Simulation summary

When a two-dimensional (2D) nanosheet of Ga$_{3}$Se$_{2}$S is calculated with PBEsol, the ionization potential is 6.0 eV.